Simulation summary

When CuReO4 (space group P2/c) is calculated with r2SCAN, the shear modulus μ is 35 GPa and the Young's modulus is 95 GPa. When Cu2 Mg3 (space group P4132) is calculated with LDA, the shear modulus μ is 35 GPa and the Young's modulus is 90 GPa. When Ca1 Ga1 Ge1 O6 Y1 (space group Pm) is calculated with r2SCAN, the shear modulus μ is 100 GPa and the Young's modulus is 256 GPa. When Al1 Li1 Te4 Zn2 (space group I-42m) is calculated with r2SCAN, the shear modulus μ is 20 GPa and the Young's modulus is 51 GPa. We ran r2SCAN on TiNb3Co4Ge4 (space group P-43m) and found that its shear modulus μ is 95 GPa and its Young's modulus is 243 GPa. We ran r2SCAN on F1 Gd1 O2 Sr1 (space group Pnma) and found that its shear modulus μ is 44 GPa and its Young's modulus is 113 GPa. When SrCaHf2O6 (space group Pmc21) is calculated with r2SCAN+rVV10, the shear modulus μ is 99 GPa and the Young's modulus is 248 GPa. When Cl1 Fe3 O8 Pb4 (space group P4/mbm) is calculated with r2SCAN+U, the shear modulus μ is 42 GPa and the Young's modulus is 110 GPa. When Ba2GeSe3 (space group P31) is calculated with r2SCAN, the shear modulus μ is 15 GPa and the Young's modulus is 39 GPa. We ran r2SCAN+rVV10 on Br1 Rb1 (space group Cmcm) and found that its shear modulus μ is 7 GPa and its Young's modulus is 18 GPa. Experiment gives Br1 Rb1 (NaCl structure, Fm-3m) a Young's modulus of 16.71 GPa (polycrystal, 298 K, Voigt-Reuss-Hill average of single-crystal constants, from single-crystal elastic constants). Experiment gives Br1 Rb1 (rock salt, Fm-3m) a shear modulus of 6.46 GPa (single crystal, 295 K, Hill average of single-crystal constants, ultrasonic pulse). We ran r2SCAN on RbGa4O(OH)3F8 (space group Cm) and found that its shear modulus μ is 39 GPa and its Young's modulus is 99 GPa. We ran PBEsol on Hf6 Os1 Te2 (space group P-62m) and found that its shear modulus μ is 64 GPa and its Young's modulus is 166 GPa.